Calculated properties

Formula, Symmetry, Case, Functional, Remark, E_f [eV/atom]
LaPt4CuGa2, No. 166, -, MACE-MPA-0 (machine-learned potential), -, -0.73
BaCu2In, R-3m, -, hybrid DFT (HSE06), doubtful: it includes the strain energy of another functional's geometry, -0.22
MgCdZn2O4, No. 119, -, DFT (LDA), doubtful: it includes the strain energy of another functional's geometry, -1.70
Mg4Zn2Cd2TeSSe6, No. 8, -, WC, doubtful: it includes the strain energy of another functional's geometry, -0.87
TaWMo, No. 107, -, DFT (r2SCAN), -, -0.15
Pt3ZnPb2, No. 63, -, BLYP, doubtful: it includes the strain energy of another functional's geometry, -0.28
NiTeS, P3m1, -, MACE-MPA-0 (machine-learned potential), doubtful: it includes the strain energy of another functional's geometry, -0.20
Mg2CdZn5O8, No. 6, -, DFT-PBEsol, -, -1.71
Sr3Al2As4, No. 12, -, PET-OMat-S (machine-learned potential), -, -0.91
MgYPd5P2, No. 123, -, DFT (LDA), doubtful: it includes the strain energy of another functional's geometry, -0.91
PdFeOTe, P4/nmm, -, rMS-RPBEl, doubtful: it includes the strain energy of another functional's geometry, -0.47
In5Ga3NAs7, No. 146, -, DFT (LDA), doubtful: it includes the strain energy of another functional's geometry, -0.09
Zn3AsPO8, No. 1, -, DFT-PBEsol, -, -1.69
Lu4ZrTi3O14, R-3m, -, OFR2, doubtful: it includes the strain energy of another functional's geometry, -3.46
Ti4CuPt3Al8, No. 139, -, DFT (r2SCAN), -, -0.68
HfZr2Ni4Ge2Si2, No. 71, -, AM05, doubtful: it includes the strain energy of another functional's geometry, -0.89
Hf2VS4Se2, No. 12, "two-dimensional crystal, 1L", SevenNet-l3i5 (machine-learned potential), doubtful: it includes the strain energy of another functional's geometry, -1.22
Pb2ScBiO6, No. 148, -, DFT-PBEsol, -, -1.70
LaCeInGe2, No. 65, -, DFT-PBEsol, -, -0.71
YbMn2Ge2, I4/mmm, -, DFT-PBEsol, -, -0.43
Co4GaSe8, No. 216, -, hybrid DFT (HSE06), doubtful: it includes the strain energy of another functional's geometry, -0.43
SrRuSi3, No. 107, -, DFT (r2SCAN), -, -0.46
ScGaAl8N10, No. 8, -, BEEF-vdW, -, -1.29
Sr3Au2Sn4, No. 12, -, rVV10, doubtful: it includes the strain energy of another functional's geometry, -0.63